compound	case	method	remark	Bader charge of the O atom [e]
W(110)/m-HfO2(010)/W(110) stack with an interstitial O	N = 9.4×10¹³ cm⁻², inside the electrode at 2.5 Å from interface 1	hybrid DFT (HSE06)	one site in one model	-1.35